Computed values

SrIrO3 (Cmcm) was studied in PBEsol, where its density of states within about 0.4 eV of the Fermi energy equals 0.485 states/eV per atom, its near-EF spin polarization equals -0.77 % and its maximum local spin moment equals 0.055 μB.
Within PET-OMat-S (machine-learned potential), Zr2TaVN2 (P4mm, #99) is found to have a GH of 108.7 GPa, an E_Hill of 277.0 GPa, a c11 of 317.8 GPa, a c12 of 148.7 GPa, a c13 of 132.3 GPa and a c33 of 376.3 GPa.
Within LDA, VWC2 (Imm2, #44) is found to have a density of states within about 0.4 eV of the Fermi energy of 0.666 states/eV per atom.
Within LDA, PdAg2Au2 (Pmmm) (1 + 1 superlattice) is found to have a density of states within about 0.4 eV of the Fermi energy of 0.329 states/eV per atom.
Within PET-OMat-S (machine-learned potential), Hf2Sc4CuAu (Pmmm, #47) (1/1 SL) is found to have a V/N of 21 Å3/atom.
Within r2SCAN, HfIrNiSi3 (R3m) is found to have a mass per unit volume of 9.088 g cm⁻³, an avg. NN distance rNN of 2.402 Å, an a of 3.972 Å, a unit-cell parameter c of 20.60 Å and an average distance between Ir and its 8 nearest neighbours of 2.503 Å.
CdHgSeS (R-3m) (4 + 4 superlattice) was studied in r2SCAN (remark: doubtful: the k-mesh, or the interpolation on it, may be too coarse), where its density of states within about 0.4 eV of the Fermi energy equals 0.305 states/eV per atom.
Ta6FeRu (C2/m, #12) (2/2 SL) was studied in r2SCAN, where its E_f equals -0.1 eV atom⁻¹.